Crystal	Space group	System	Method	Remark	Result
O diffusion into the Pt(111) surface	-	most weakly bound O adatom at a coverage of 10.6 atoms/nm² (5 per cell), the rest remaining adsorbed, from its most stable surface site to its most stable subsurface site within 2.15 Å of the surface	BEEF-vdW on rescaled rev-vdW-DF2 geometries	not checked against measurements; the layer reconstructs the surface, and other reconstructions may be lower	overall barrier (without zero-point energy) 1.64 eV
interstitial O near the interface of Al2O3 on GaN(0001)	-	5.1 Å into the amorphous Al2O3 from interface 2, the N face, (000-1), of GaN against Al2O3, bonded to 2 Al + 1 O at charge 0, bonded to 3 Al at charge -2	HSE06	one site in one model; the defect moves or rebonds away from this site; its depth differs with its charge; this method missed its lab check	effective correlation energy U (charge -1) -0.55 eV
the reaction Ti(CH3)Cl3* → Ti(CH2)Cl3* + H* on Si-terminated C54-TiSi2(111) precovered with 10.3 Cl per nm²	-	1.36 nm² cell	r²SCAN+rVV10//rev-vdW-DF2	the same calculation in rev-vdW-DF2 missed its lab check on clean surfaces' barriers; the surface itself rearranges; the layer rearranges into a lower form than its reference; it may split as it lands; the layer has a lower arrangement that the search missed; counts from the reactant's rearranged layer; the top may be too high, as its layer is in a higher form than the reactant's; may include a further rebuilding of the surface	activation barrier from the adsorbed reactant 2.03 eV
tetragonal ZnMgSe2	P-4m2	interstitial F atom (F_i), chemically ordered alloy	DD-RSH-CAM	a lower state may be missing; this method missed its lab check	transition level above valence band (+1/-1) 1.15 eV; transition level below conduction band (+1/-1) 2.60 eV
pristine molybdenum (110) substrate	-	O atom (in C11H10Co2O5; bonded to C) of the adsorbed product of the step CCTBA → CO* + C11H10Co2O5* (CCTBA dissociates at its Co-C bond), coverage 0.89 × 10¹⁴ cm⁻²	r²SCAN on r²SCAN+rVV10 geometries	the product may have lower forms; a charge-transfer final state, so the main line may lie higher	Bader charge of O (with the core hole, counting its charge) -0.72 e; adsorbate's gain of Bader electrons with the core hole (which overstates the charge transfer) 0.93
a-InGaZnO (In:Ga:Zn = 2:3:1)	-	O atom (bonded to 1 In and 2 Ga; 2.64 Å from the defect) at interstitial H (charge -1; as H on metal; nearest metals Ga at 1.6 Å, In at 1.9 Å, Ga at 2.9 Å, In at 3.3 Å and Ga at 3.4 Å)	r2SCAN	such values missed their lab check; a learned potential made the glass; usually not the lowest form at this charge; includes a lasting rearrangement of the glass; the sign means little, as η is near 1	quadrupole coupling C_Q of ¹⁷O -6.49 MHz; field-gradient asymmetry η 0.95
amorphous SiO2 surface carrying 4.1 × 10¹⁴ OH/cm²	-	band of the bend of OH bonded to Si (mixed with the motion of the slab's own bonds; the higher in wavenumber of 2 such; one mode per cell) at the reacting site before the step O-H* + Si(nPr)Cl3 → O-Si(nPr)Cl2* + HCl, cell area 1.5 nm²	r²SCAN+rVV10	not checked against measurements; one small patch, and a learned potential made the glass; less sure, as it couples to atoms that were held	infrared intensity (per cell, field normal to the surface) 79 km/mol
O2 on SH/H-terminated Ge(100)-(2×1), one of each per dimer, with the SH groups all on one side of the dimer row	-	coverage 0.78 per nm², reacted: 2 of its O on 1 Ge, inserted into a surface bond, and in the surface 1 Ge-Ge bond opened	HSE06-D3//r²SCAN+rVV10	not checked against measurements; other products may be lower	reactive adsorption energy from the gas (negative if exothermic) -1.23 eV
dissociation of adsorbed SiH3CH3 into adsorbed SiH2CH3 and H on the Cl-covered, Si-terminated CoSi2(111) surface (9.9 Cl nm⁻²)	-	surface cell area 1.12 nm²	harmonic transition-state theory on rev-vdW-DF2	this method missed its lab check on clean surfaces' barriers; the surface itself rearranges; the layer has a lower arrangement that the search missed; the layer rearranges into a higher form than its reference, and a lower one may exist; may include a further rebuilding of the surface	log10 of the forward rate constant in s⁻¹ (200 °C) -13.1; log10 of the forward rate constant in s⁻¹ (300 °C) -8.9; log10 of the forward rate constant in s⁻¹ (400 °C) -6.0
splitting of surface-bound (CH3)2NNH2 into surface-bound CH3N(CH2)NH2 and H on the ruthenium (0001) surface already carrying 1.9 cyclopentadienyl ligands per square nanometer	-	surface cell area 1.59 nm²	harmonic transition-state theory on r²SCAN+rVV10//rev-vdW-DF2	the same calculation in rev-vdW-DF2 missed its lab check on clean surfaces' barriers; may be too fast, as any rise to the separated fragments isn't counted	log10 of the forward rate constant in s⁻¹ (200 °C) 6.4; log10 of the forward rate constant in s⁻¹ (300 °C) 7.4; log10 of the forward rate constant in s⁻¹ (400 °C) 8.2
reaction MoI4(g) + 4 SiH3N(CH3)2(g) → MoSi2(s) + 4 CH3NCH2(g) + 2 SiI2(g) + 8 H2(g), per MoI4 consumed	-	-	RPBE//rev-vdW-DF2	this method missed its lab check, putting depositions too far uphill	electronic reaction energy 4.43 eV; reaction free energy with each gas at 1 bar (200 °C) -1.93 eV; reaction free energy with each gas at 1 bar (300 °C) -3.04 eV; reaction free energy with each gas at 1 bar (400 °C) -4.17 eV
antipolar orthorhombic (Pbca) ZrO2 doped with 6.25 cat.% Ca, charge-compensated by oxygen vacancies on 3.12% of the O sites	-	in-plane cell vectors of the polar phase's (001) plane scaled by +2% biaxial strain, own orientation of lowest energy, one special quasi-random Zr30Ca2O62 cell	PBEsol	not checked against measurements; the polar phase is strongly distorted	energy relative to the polar Pca21 film -32.6 meV per formula unit
the gas-phase dissociation SbH2(OSiMe3) → SbH(OSiMe3) + H	-	-	CCSD(T)//ωB97X-D3(BJ)	not checked against measurements	bond dissociation energy at 0 K 2.71 eV
amorphous Al2O3 film on amorphous InGa3Zn2O8	-	O atom (bonded to 3 Al at 1.78 to 1.95 Å and 1 Zn at 2.01 Å; 1.1 Å into the amorphous Al2O3 from the interface) in a stack	r²SCAN ΔSCF on HSE06 geometries	atoms' shifts narrowly missed their lab check; one small model of the interface	core-level O 1s binding-energy shift (relative to the mean line inside the amorphous Al2O3) 0.44 eV
(Si_WV_S) pair in suspended monolayer 2H-WS2	-	-	HSE06	such values missed their lab check	transition level above valence band (+1/0) 0.22 eV; transition level below conduction band (+1/0) 2.14 eV; transition level relative to the vacuum level (+1/0) -5.89 eV; transition level above valence band (0/-1) 1.59 eV; transition level below conduction band (0/-1) 0.77 eV; transition level relative to the vacuum level (0/-1) -4.52 eV
structurally rearranged OH-functionalized amorphous InGaZnO4 that has adsorbed 5.2 HCl molecules per square nanometer	-	1.16 nm² surface cell	r²SCAN+rVV10	a rebuilt layer, which a real surface needn't reach; one patch of a glass that a learned potential made	shift of the vacuum level from the unmodified surface (against the potential deep in the slab) 1.16 eV